Q: What does HSE06 give for Sc2Pd3Sn2 (R3m) (remark: doubtful: it includes the strain energy of another functional's geometry)?
A: The E_form is -1.03 eV per atom.

Task: estimate the MACE-MPA-0 (machine-learned potential) result for the P_Sb defect in famatinite Cu3SbS4 (1 of 4 replaced).
Answer: substitutional energy -0.17 eV